Simulation summary

r²SCAN gives Mo replacing C in Si$_{2}$CN$_{4}$ (Aea2) a distance from the Mo atom to its nearest neighbour, N (charge -1) of 1.76 Å, a displacement of the Mo atom from the lattice site (charge -1) of 1.23 Å, a distance from the Mo atom to its nearest neighbour, N (charge -2) of 1.76 Å, a displacement of the Mo atom from the lattice site (charge -2) of 1.31 Å, a distance from the Mo atom to its nearest neighbour, N (charge -3) of 1.78 Å and a displacement of the Mo atom from the lattice site (charge -3) of 1.26 Å.